Computed values

DFT-r2SCAN run on Ti3WGe4Sb4 (space group P4/nmm) (remark: with spin-orbit coupling) finished: energy above the lowest-energy combination of other phases = 72 meV/atom
DFT-r2SCAN run on SnV16S24 (space group P-1) finished: energy above the lowest-energy combination of other phases = 20 meV/atom
DFT-r2SCAN run on Ti5Mo2Zn2C6 (space group P-3m1) finished: energy above the lowest-energy combination of other phases = 38 meV/atom, total density of states (TDOS) at EF = 0.28 per eV per atom
DFT-r2SCAN run on FeCo4Al3 (space group Im-3m) finished: energy above the lowest-energy combination of other phases = 36 meV/atom, total density of states (TDOS) at EF = 0.37 per eV per atom
DFT-r2SCAN run on Sc2TaNbSi4O16 (space group P-4m2) (remark: with spin-orbit coupling) finished: energy above the lowest-energy combination of other phases = 41 meV/atom
DFT-r2SCAN run on GdPaO4 (space group P4/mmm) finished: energy above the lowest-energy combination of other phases = 8 meV/atom
DFT-r2SCAN run on RuIrTe4 (space group P2_1/c) (remark: with spin-orbit coupling) finished: energy above the lowest-energy combination of other phases = 53 meV/atom
DFT-HSE06 run on Ca7La16BeSn8O48 (space group P1) finished: energy above the lowest-energy combination of other phases = 50 meV/atom
DFT-r2SCAN run on NaSr2(SO4)(SeO4)(OH) (space group P3_121) finished: energy above the lowest-energy combination of other phases = 46 meV/atom
DFT-r2SCAN run on Sb4B3N3 (space group P321) finished: energy above the lowest-energy combination of other phases = 37 meV/atom
DFT-r2SCAN run on Ca20Si8O33(CO3)3 (space group P1) finished: energy above the lowest-energy combination of other phases = 31 meV/atom
r2SCAN+rVV10 run on Ti6Re2Os3Hg5 (space group P4/mmm) finished: energy above the lowest-energy combination of other phases = 35 meV/atom, total density of states (TDOS) at EF = 0.34 per eV per atom
DFT-r2SCAN run on V3Re4N5 (space group P-6m2) finished: energy above the lowest-energy combination of other phases = 134 meV/atom, atomization energy per atom = 6.28 eV atom⁻¹, total density of states (TDOS) at EF = 0.23 per eV per atom
DFT-r2SCAN run on NiFeHfTi2Mo17S39 (space group P1) finished: energy above the lowest-energy combination of other phases = 89 meV/atom
DFT-r2SCAN run on Na13Nb4O17 (space group P-1) finished: energy above the lowest-energy combination of other phases = 18 meV/atom
r2SCAN+U run on CsLiCu2Si4O12 (space group C2/m) finished: energy above the lowest-energy combination of other phases = 33 meV/atom
r2SCAN+rVV10 run on Mg3Sc6Hf2Te16 (space group R3m) (remark: with spin-orbit coupling) finished: energy above the lowest-energy combination of other phases = 31 meV/atom
DFT-r2SCAN run on Ni3In2Sb (space group P-6m2) finished: energy above the lowest-energy combination of other phases = 8 meV/atom, total density of states (TDOS) at EF = 0.35 per eV per atom
r2SCAN+rVV10 run on NaTl5Sr9O12 (space group P31m) finished: energy above the lowest-energy combination of other phases = 5 meV/atom
DFT-r2SCAN run on La2EuO2 (space group I4/mmm) finished: energy above the lowest-energy combination of other phases = 33 meV/atom, total density of states (TDOS) at EF = 0.51 per eV per atom
DFT-r2SCAN run on K12BaY13SbS25 (space group P1) finished: energy above the lowest-energy combination of other phases = 20 meV/atom
DFT-r2SCAN run on Mg8Ni7RuRh8In8 (space group I-4m2) finished: energy above the lowest-energy combination of other phases = 16 meV/atom, total density of states (TDOS) at EF = 0.26 per eV per atom
DFT-r2SCAN run on Al2Si2O7 (space group P-31m) finished: energy above the lowest-energy combination of other phases = 24 meV/atom
DFT-r2SCAN run on Ni8OSe15 (space group Cm) finished: energy above the lowest-energy combination of other phases = 64 meV/atom